First-principles data

| crystal | space group | system | method | remark | result |
|---|---|---|---|---|---|
| I2 bound to the silicon-terminated (101̄1) face of hexagonal-phase MoSi₂ | - | - | optB88-vdW//rev-vdW-DF2 | the same calculation in rev-vdW-DF2 missed its lab check on binding energies; some starts fell apart, so it may be short-lived | harmonic free energy of adsorption at 10 Pa and 200 °C 0.17 eV; harmonic free energy of adsorption at 10 Pa and 300 °C 0.40 eV; harmonic free energy of adsorption at 10 Pa and 400 °C 0.63 eV |
| Al₂O₃ | - | Al knock-on, corundum phase, site bonded to 6 oxygen atoms, 190-atom box at 0 K, one simulation with 39.1 eV transferred to the atom, knock-on in the [0.57 0.43 -1 -0.31] direction, 3° from head-on with a bonded neighbor, initial line of flight missing the oxygen atom 1.9 Å ahead by 0.1 Å | DFT-r2SCAN | not checked against measurements | excess potential energy ΔE_pot over the pristine lattice at the trajectory's highest-energy snapshot 26.93 eV |
| polar o-HfO₂ with 6.25% of the cations replaced by Sc and 1.56% of the O sites left vacant as compensation | - | (001)-oriented film at -1% biaxial strain, single Hf₃₀Sc₂O₆₃ special quasirandom structure | DFT-PBEsol | not checked against measurements | a-axis lattice parameter 5.169 Å; b-axis lattice constant 4.967 Å; c 5.087 Å |
| alpha-quartz SiO₂ | P3₂21 | selenium on the oxygen site (Se_O), total spin moment of 1 μB in the +1 charge state and 0 μB in the 0 charge state | DFT-r2SCAN | such values missed their lab check | emission linewidth at 0 K for electron capture by the +1 charge state 0.62 eV |
| Zr–Te pair (neutral atoms, isolated) | - | lowest electronic state identified | scalar-relativistic r²SCAN | - | splitting between the two lowest-energy electron configurations found (R = 2.4 Å) 0.11 eV |
| amorphous gallium zinc oxide with an atomic Ga:Zn ratio of 5:1 | - | Ga atom (neighbours O at 1.85, 1.92, 1.94, 2.01 and 2.02 Å; nearest metal Ga at 3.01 Å; 4.06 Å from the defect) at an O vacancy (charge +1; the missing O was bonded to 3 Ga; nearest metals Ga at 1.5 Å, Ga at 1.9 Å, Ga at 2.2 Å, Ga at 3.2 Å and Ga at 3.6 Å) | HSE06 on r²SCAN geometries | a learned potential made the glass; this form is never the stable one in HSE06 | s-orbital spin population in the atom's PAW sphere 0.001 electrons; atomic p spin population (PAW sphere) 0.003 electrons; on-site d spin population (PAW sphere) 0.001 electrons |
| surface reaction AlH(CH₃)₂Cl_ads → AlH(CH₃)Cl_ads + CH₃_ads on RuAl(100), Al termination | - | - | optB88-vdW//rev-vdW-DF2 | the same calculation in rev-vdW-DF2 missed its lab check; a lower path, on which other bonds change too, may exist | activation energy from the adsorbed reactant 1.29 eV |
| amorphous In-Ga-Zn oxide (In:Ga:Zn = 4:2:3) | - | O atom (bonded to 2 In and 1 Ga; 3.63 Å from the defect) at an O vacancy (charge 0; the missing O was bonded to 2 In and 2 Zn; nearest metals In at 1.7 Å, In at 2.2 Å, Zn at 2.2 Å, Zn at 2.6 Å and In at 3.4 Å) | HSE06 on r²SCAN geometries | such values missed their lab check; a learned potential made the glass | ¹⁷O quadrupolar coupling constant C_Q -3.92 MHz |
| hydroxylated MgO(111), with 13.1 bridging OH per nm² | - | band of the symmetric Mo-O stretch of O bonded to Mo (one mode per cell) at the reacting site after the step O-H* + MoO2Cl2 → O-MoO2Cl* + HCl, 0.9 nm² cell | rev-vdW-DF2 | such values missed their lab check in r2SCAN+rVV10; the product may have lower forms | ν̃_harm 943 cm^-1 |
| gas-phase reaction Rh(allyl)(CO)3 → Rh(allyl)(CO)2 + CO | - | - | ωB97M-V//PBE0-D3(BJ) | not checked against measurements | bond dissociation enthalpy at 298 K 29.5 kJ/mol; Gibbs energy change on reaction at 298 K and 1 bar -14 kJ/mol; Gibbs energy change on reaction at 500 K and 1 bar -45 kJ/mol; Gibbs energy change on reaction at 700 K and 1 bar -75 kJ/mol |
| O interstitial in amorphous In-Ga-O (In:Ga = 1:2) | - | at a site where it rests at charge 0 as a peroxide ion, with O bonded to Ga at 1.82 Å, and O bonded to Ga at 1.81 Å, Ga at 2.22 Å | DFT-r2SCAN | a learned potential made the glass; not checked against measurements, and a related check on crystals missed; the RPA puts such levels lower in energy; one site in one model; includes a lasting rearrangement of the glass | (0/2−) level's depth below the conduction band minimum 1.30 eV |
| bare Cu(111) slab | - | C atom (in C3H7Cl2Si; bonded to 2 H and 2 C) of reacted Si(nPr)Cl3 (split into C3H7Cl2Si (on Cu) and Cl (on Cu)), at a coverage of 1.14/nm² | RPBE ΔSCF on r²SCAN+rVV10 geometries | not checked against measurements; other products may be lower | core-level C 1s binding-energy shift (relative to C bonded to 2 H and 2 C in gaseous Si(nPr)Cl3, after adding the adsorbate-free surface's work function) -1.97 eV |
| cubic AlSb | - | titanium at an interstitial site (Tiᵢ) | r²SCAN+rVV10 | the spin is unsure; a lower state may be missing | no. of unpaired electrons for defect charge +2 2; no. of unpaired electrons for defect charge +1 3; no. of unpaired electrons for defect charge 0 2; Ti site-projected magnetic moment inside the PAW augmentation sphere, defect charge +2 1.47 μB; Ti site-projected magnetic moment inside the PAW augmentation sphere, defect charge +1 1.83 μB; Ti site-projected magnetic moment inside the PAW augmentation sphere, defect charge 0 1.45 μB |
| Ru(Me-amd)2(CO)2 adsorbed on Ru(10-15) precovered with 5.9 CO per nm² | - | 1.69 nm² cell, Me-amd: N,N'-dimethylacetamidinate | rev-vdW-DF2 | - | shortest ruthenium-ruthenium bond from adsorbate to surface 3.04 Å; minimum bond length from adsorbed-species nitrogen to surface ruthenium 2.00 Å; minimum bond length from adsorbed-species carbon to surface ruthenium 2.04 Å; minimum bond length from adsorbed-species oxygen to surface ruthenium 2.33 Å; longest Ru-N bond length in the adsorbate 2.41 Å; longest C-N bond length in the adsorbate 1.48 Å |
| a shorted capacitor of wurtzite Al0.67Sc0.33N (0001) between Pt(111) electrodes | - | 8 cation planes thick, ordered alloy with zigzag chains of the rarer cation, fcc Pt strained to fit the film, abrupt single-domain model, with 1/3 N removed for each outermost cation at its top interface, polarized away from the top interface | PBEsol with a finer k-mesh on r²SCAN+rVV10 geometries | the same calculation in HSE06 missed its lab check | E_C − E_F at the interface that the polarisation points away from 1.34 eV; electron Schottky barrier height with polarization pointing toward the interface 1.87 eV; hole injection barrier at the electrode from which the polarization points away 1.53 eV; Φ_p (P pointing toward the interface) 1.00 eV |
| monoclinic HfO₂ | P2₁/c | selenium on the oxygen site (Se_O), O site with 4 Hf ligands, mean bond length 2.20 Å, net spin moment 0 μB when the charge is +4 and 1 μB when it is +3, metastable geometry at charge +3 | DFT-r2SCAN | it has rearranged away from the named sites; one charge is never the lowest (negative U); such values missed their lab check | emission linewidth at 0 K for electron capture by the +4 charge state 0.56 eV |
| gas-phase protolysis MoCp(CO)2(NO) + N2H4 → Mo(NH2NH)(CO)2(NO) + CpH | - | - | r²SCAN-D4//ωB97X-D3(BJ) | the same calculation in ωB97M-V missed its lab check on transition metals' reaction enthalpies | heat of reaction ΔH at 298 K 118.2 kJ/mol |
| bond scission of adsorbed AlF₂ that gives AlF* and F* on molybdenum (110) | - | - | r²SCAN+rVV10//rev-vdW-DF2 | this method puts whole depositions too far uphill | reaction energy with each species adsorbed separately 0.11 eV |
| nitrided Si(001)/SiO₂ stack | - | N atom (bonded to 3 Si at 1.72 to 1.80 Å; 3.5 Å from the defect's centre; 0.4 Å into the amorphous SiO2 from the interface) at a Si dangling bond (backed by three Si) (charge 0; spin moment 1 μB; 1.4 Å into the Si from the interface) in a stack | HSE06 ΔSCF | atoms' shifts narrowly missed their lab check; one small model of the interface; the mean of any spin-split line | N 1s BE (vs. Si VBM, calibrated to one measured peak) 397.42 eV |
| the bcc Mo(110) / D513 Cu2Al3(11-20) junction | - | listed from the bottom up, matched at 11:2 surface cells, strained by up to 2.3%, each crystal's close-packed rows turned from the last one's by 9° | RPBE | the same calculation in r2SCAN missed its lab check; an idealized interface; a lower structure may exist | Mo/Cu₂Al₃ work of adhesion, Mo lower and Cu₂Al₃ upper 2.87 J/m² |
| clean monoclinic ZrO₂(1̄11) surface | - | surface Zr atom (bonded to 6 O and H, and to N of the adsorbate; 1.3 Å below the adsorbate-free surface's top heavy atom) beside the adsorbed product of the step SiMe3(NMe2) → SiMe3* + NMe2*, at a coverage of 0.75/nm² | r²SCAN ΔSCF on r²SCAN+rVV10 geometries | its lab check passed, but had no case like this; its calibration, in a metal, may not carry over; the product may have lower forms; less sure for a transition metal in a compound | Zr 3d5/2 core-electron binding energy (CEBE) from the adsorbate-free substrate's vacuum level on a scale anchored to one measured line 186.57 eV |
| aqueous [In(C7H3NO4)(H2O)4]⁺ | - | pentagonal bipyramidal, singlet, ligand bound by 2 carboxyl O and 1 ring N; ligand, in any protonation state: dipicolinate | B3LYP-D4/C-PCM with no outer waters | - | internuclear distance between the most positively charged H and the O bonded to it 0.973 Å; zero-point vibrational energy 511.9 kJ/mol; ligancy of In 7 |
| amorphous In-Ga-Zn oxide (In:Ga:Zn = 1:4:1) | - | O atom (neighbours Ga at 1.86 Å (which has 4 O), Ga at 1.87 Å (4 O), Zn at 2.32 Å (5 O), In at 2.42 Å (4 O); 3.23 Å from the defect) at an O vacancy (charge 0; the missing O was bonded to 1 In and 1 Ga; nearest metals Ga at 1.6 Å, In at 1.7 Å, Ga at 2.8 Å, Zn at 3.0 Å and Ga at 3.7 Å) | HSE06 ΔSCF on r²SCAN geometries | not checked against measurements; a learned potential made the glass | O 1s chemical shift in binding energy, referenced to the average of all O sites in the defect-free film -0.26 eV |
| gaseous SnMe2(CH2Ph) | - | name: (benzyl)dimethyltin | ωB97M-V//ωB97X-D3(BJ) | not checked against measurements | IP_ad 6.04 eV |
| clean C54 TiSi₂(001) surface | - | C atom (bonded to 3 H and C, and to Ti of the surface) of intact adsorbed C2H6, at a coverage of 0.64/nm² | r²SCAN+rVV10 | the thin slab distorts; the surface is metastable, as it has a lower form | d_min(C–H) 1.09 Å; longest C–H bond 1.10 Å; bond length d(C-C) 1.52 Å; adsorbate–substrate bond distance d(C–Ti) 2.74 Å; Δz above the uppermost heavy atom of the adsorbate-free surface 2.7 Å |
| WF₃⁻ + Cl dissociation channel of electron attachment to an isolated WF₃Cl molecule | - | - | B2GP-PLYP-D3(BJ)//ωB97X-D3(BJ) | not checked against measurements; a ground state's spin is unsure | 0 K thermochemical limit for the reaction 2.64 eV |
| 4H-SiC | - | tungsten on the silicon site (W_Si), 4H polytype, charge +1, spin 1/2, on the quasi-cubic site of Si, about Cs symmetry, nucleus: Si with 4 C at 1.87 to 1.90 Å, 3.09 Å from the atom with the most spin | r²SCAN on HSE06 geometries | the isotropic part lacks core polarization | isotropic HFCC of ²⁹Si -74.3 MHz; axial spin-dipolar term b of the ²⁹Si A-tensor (A∥ = a_iso + 2b) -3.92 MHz |
| the reaction RhH(CO)3* → Rh(CO)3* + H* on Rh(111) | - | - | rev-vdW-DF2 | - | length of the breaking Rh-H bond in the transition state 2.30 Å; magnitude of the imaginary vibrational wavenumber at the saddle point, slab kept rigid 412 cm^-1; transition-state net Bader charge of the adsorbate -0.66 e; zero-point energy correction to the forward activation energy -0.08 eV |
| bixbyite In2O3 | Ia-3 | interstitial Au | r²SCAN with HSE06 band edges | a lower state may be missing | zero-phonon line for electron capture in charge state +2 1.63 eV; lattice reorganization energy λ (e⁻ capture, initial q = +2) 0.89 eV; mean phonon energy E_ph for capture of an electron by the +2 charge state 44 meV; lower bound on the electron–phonon coupling strength (Huang–Rhys S) for electron capture at defect charge +2 20.2; classical energy barrier to non-radiative electron capture by the defect in charge state +2 0.15 eV; emission linewidth at 300 K for electron capture by the +2 charge state 0.56 eV |
| H-free a-SiO_xC_y with 9 at.% C (cell composition Si₄₂C₁₀O₆₄) | - | one CH4 molecule, passing through a ring of 12 Si, 1 C and 11 O at one periodic cell's bottleneck, centred 2.7 Å from the nearest atom of the undisturbed structure, closest contact 2.16 Å between H of the gas and O of the glass | PBE0-D3(BJ) on r²SCAN+rVV10 geometries | not checked against measurements; the glass is a bond-switching model | activation energy of permeability (peak of the lowest-barrier path across the glass, gas-phase reference) -0.03 eV; energy barrier for diffusion along the easiest path through the glass (highest point minus lowest-energy site) 0.32 eV |
| an isolated pair of neutral C and Tl atoms | - | lowest electronic state found, the interaction energy over the bare nuclei's repulsion | scalar-relativistic r²SCAN | not checked against measurements | screening function at an interatomic distance of 0.2 Å 0.219; screening function at an interatomic distance of 0.25 Å 0.170; screening function at an interatomic distance of 0.3 Å 0.134; screening function at an interatomic distance of 0.35 Å 0.106; screening function at an interatomic distance of 0.4 Å 0.0846; screening function at an interatomic distance of 0.45 Å 0.0688 |
| gas-phase dissociative ionization e⁻ + ZrCl3(NEt2) → ZrCl3 + NEt2⁺ (rearranged) + 2 e⁻ | - | - | r²SCAN-D4//ωB97X-D3(BJ) | not checked against measurements | 0 K thermochemical limit for the reaction 8.96 eV |